PBEsol on rescaled r2SCAN geometries predicts that a free-standing 1.47 nm diameter [111] nanowire of Au (space group Fm-3m) (69 atoms per repeat, 300 K, current along the wire) (remark: not checked against measurements) has a ballistic conductance for a Fermi level shift of -0.2 eV of 12.3 G₀ and a ballistic conductance for a Fermi level shift of +0.2 eV of 11.2 G₀.

DFT-r2SCAN gives a free-standing 0.47 nm diameter [100] nanowire of PtAl2 (space group Fm-3m) (6 atoms per repeat, as Al4Pt2, 300 K, current along the wire) (remark: not checked against measurements) a ballistic conductance for a Fermi level shift of -0.2 eV of 1.02 G₀, a ballistic conductance for a Fermi level shift of -0.1 eV of 1.43 G₀, a ballistic conductance for a Fermi level shift of +0.1 eV of 1.61 G₀ and a ballistic conductance for a Fermi level shift of +0.2 eV of 1.03 G₀.

RPBE on rescaled r2SCAN geometries predicts that an unsupported Ø 0.57 nm nanowire with [010] axial orientation, made of orthorhombic palladium monosilicide (space group Pnma) (wire stoichiometry Pd3Si3, 6 atoms in the 1D unit cell, temperature 300 K, axial current flow) (remark: not checked against measurements) has a ballistic conductance for a Fermi level shift of -0.2 eV of 2.39 G₀, a ballistic conductance for a Fermi level shift of -0.1 eV of 1.85 G₀, a ballistic conductance for a Fermi level shift of +0.1 eV of 2.54 G₀ and a ballistic conductance for a Fermi level shift of +0.2 eV of 2.98 G₀.

RPBE on rescaled r2SCAN geometries predicts that an unsupported Ø 0.47 nm nanowire with [10-10] axial orientation, made of trigonal Al3Ni2 (space group P-3m1) (wire stoichiometry Al5Ni4, 9 atoms in the 1D unit cell, temperature 300 K, axial current flow) (remark: not checked against measurements; partly reconstructed from the ideal cut; functionals differ widely on its moments; its moments gain little, and may vanish with more k-points) has a ballistic Landauer conductance of 3.42 G₀, a ballistic electrical conductance divided by cross-section area of 1.46 ×10¹⁵ S/m², a ballistic conductance per area normalized to the bulk value of 2.50 and a σ/σ_bulk in the constant relaxation time approximation with τ = τ_bulk of 1.61.